- Ru (space group P6<sub>3</sub>/mmc), N-S pair (interstitial N and S on Ru's site), 96-site supercell, 3.66 Å apart, sharing no host neighbours, N beside 6 Ru: r2SCAN (remark: not checked against measurements; the interaction reaches far, so further shells and periodic images may matter) binding energy (positive if they attract) 0.275 eV